Computed values

At the r2SCAN+rVV10 level, Cs4AuICl2 (space group I4/mmm) shows a calculated SOC-corrected minimum direct gap of 3.37 eV. According to DFT (r2SCAN), Ca2AuAl7 (space group P4mm) has a volume-normalised absorption cross-section of a small spherical particle in water over 400–700 nm of 9.9 μm²/μm³ and a volume-normalised absorption cross-section of a small spherical particle in water over 700–1350 nm of 4.6 μm²/μm³. At the DFT (r2SCAN) level, Ni3Ir2Zn2 (space group C2/m) shows a cell volume per atom of 12 Å3/atom. At the DFT (r2SCAN) level, CaZnSiO4·H2O (space group Cc) shows an effective electron mass at 2° to the ab-plane normal of 0.46 m0, an effective mass of electrons at an angle of 2° to the crystallographic a axis of 0.49 m0 and an electron m* (∥ b) of 0.57 m0. According to DFT (r2SCAN), PbCdGeO5 (space group C2/c) has a calculated SOC-corrected minimum direct gap of 1.34 eV. According to r2SCAN+U+rVV10, CeFe2Br8 (space group C2/m) has a formation energy from the elements of -1.2 eV per atom. At the r2SCAN+U level, Na4Cu(P3O9)2·4H2O (space group P-1) shows a formation energy from the elements of -2.0 eV per atom. At the r2SCAN+rVV10 level, C4H5N3O4S (space group P21/c) shows an E_hull of 189 meV atom⁻¹, a cohesive energy of 4.71 eV per atom and a mass density of 1.90 g/cm^3. According to DFT (r2SCAN), Pt2GaSn (space group P21/m) has a reflectivity (450 nm) of 49 %, a reflectivity (550 nm) of 53 %, a reflectivity (633 nm) of 56 % and a reflectivity (650 nm) of 56 %. At the r2SCAN+rVV10 level, Hf3Te4 (space group C2/m) shows a λ_dip (reflectance) of 630 nm and a reflectance at the local minimum of the reflection spectrum of 28 %. At the r2SCAN+rVV10 level, Cs2LiNp2S6 (space group C2/m) shows a hole effective mass along [010] of 1.1 m0, a mh at 4° to [100] of 5.2 m0 and a mh* (4° from c*) of 29 m0. According to DFT (r2SCAN), RbRh(PO4)2 (space group C2/m) has a ΔE to next VB (same spin) of 0.01 eV. According to DFT (r2SCAN), SrCrIrP2 (space group I-4m2) has a ρλ product along the least favorable axis of 52.4 ×10⁻¹⁶ Ω m². According to DFT (r2SCAN), Ca3MgO4 (space group Pmmm) has a K0 of 125 GPa. According to r2SCAN+rVV10, RbGaAl2Br8 (space group R-3) has a Vzz at the Rb nucleus of -1.20 ×10²¹ V/m², an EFG asymmetry parameter η at the Rb site of 0.00, a magnitude of e²qQ/h at the Rb site of 3.86 MHz, a highest Rb NQR frequency of 1.93 MHz, a Vzz at the Ga nucleus of -0.161 ×10²¹ V/m² and an EFG asymmetry parameter η at the Ga site of 0.00. At the r2SCAN+rVV10 level, AgMgIn2Te4 (space group Fmm2) shows an interband imaginary permittivity ε″ at 0.5 eV of 0.00, an interband imaginary permittivity ε″ at 0.75 eV of 0.01, an interband imaginary permittivity ε″ at 1 eV of 0.01, an interband imaginary permittivity ε″ at 1.25 eV of 0.05, an interband imaginary permittivity ε″ at 1.5 eV of 0.70 and an interband imaginary permittivity ε″ at 2 eV of 3.1. At the r2SCAN+rVV10 level, Sn5Te7 (space group C2/m) shows an orbital-resolved DOS at EF for Sn 5s (eV⁻¹ per Sn atom) of 0.20, an orbital-resolved DOS at EF for Sn 5p (eV⁻¹ per Sn atom) of 0.060, an orbital-resolved DOS at EF for Te 5s (eV⁻¹ per Te atom) of 0.008 and an orbital-resolved DOS at EF for Te 5p (eV⁻¹ per Te atom) of 0.41. According to r2SCAN+rVV10, KAm2Cl6 (space group P-31m) has a Fermi-level density of states g(EF) in the presence of SOC of 1.14 per eV per atom. According to DFT (r2SCAN), Hf2PtAl3 (space group P63/mmc) has a logarithmic derivative of the magnetic moment with respect to volume of 1.35 and a bulk modulus (K) of 153 GPa. According to DFT (r2SCAN), In2SnS4 (space group Cmcm) has a number of electrons in occupied 3p states per S atom of 4.7 and an occupied S 3p band center relative to the valence band maximum of -2.91 eV. According to DFT (r2SCAN), Li2MnS3 (space group C2/m) has a me* (12° from [101]) of 1.0 m0, an electron m* (∥ b) of 1.3 m0 and a me* (10° from [10−1]) of 2.2 m0. According to DFT (r2SCAN), NaCeNiS3 (space group Cmcm) has a formation energy from the elements of -1.5 eV per atom. According to r2SCAN+U+rVV10, Fe2ScCl8 (space group Cm) has a Vzz at the Sc nucleus of 1.17 ×10²¹ V/m², an EFG asymmetry parameter η at the Sc site of 0.30, a magnitude of e²qQ/h at the Sc site of 6.24 MHz and a highest Sc NQR frequency of 1.33 MHz. At the DFT (r2SCAN) level, NiAgZn4 (space group C2/m) (remark: metallic, and in good metals electrons carry most of the heat) shows a B/G ratio of 3.00, a compressional wave velocity of 4.40 km s⁻¹, a transverse acoustic velocity of 2.11 km s⁻¹, a vm of 2.38 km s⁻¹, a Debye temperature (ΘD) of 296 K and a minimum lattice thermal conductivity of 0.84 W/(m·K).